formula	space group	functional	result
AgPdSe4	P2/c	r²SCAN	unscreened plasma energy of the conduction electrons 2.58 eV; minimum Drude plasma frequency over polarization directions 2.28 eV; lowest plasmon frequency 18.38 eV; solar absorptance of an opaque sample 57 %; fraction of daylight transmitted by a 10-nm-thick film 30 %; spectral extent of optical hyperbolicity 0.00 eV
YSc2P3	Immm	r²SCAN	unscreened plasma energy of the conduction electrons 2.35 eV; lowest plasmon frequency 0.58 eV; transparency window width above the plasmon energy 0.26 eV; solar absorptance of an opaque sample 60 %; fraction of daylight transmitted by a 10-nm-thick film 34 %; spectral extent of optical hyperbolicity 0.00 eV
Ti3NbPd	C2/m	r²SCAN	unscreened plasma energy of the conduction electrons 3.31 eV; minimum Drude plasma frequency over polarization directions 2.27 eV; lowest plasmon frequency 11.41 eV; Q_LSP (−ε′/ε″) at 633 nm 0.25; solar absorptance of an opaque sample 37 %; fraction of daylight transmitted by a 10-nm-thick film 25 %
Pd8Cu2Sn	C2/m	r²SCAN	unscreened plasma energy of the conduction electrons 4.14 eV; minimum Drude plasma frequency over polarization directions 3.74 eV; Q_LSP (−ε′/ε″) at 633 nm 0.47; solar absorptance of an opaque sample 33 %; fraction of daylight transmitted by a 10-nm-thick film 25 %; spectral extent of optical hyperbolicity 0.00 eV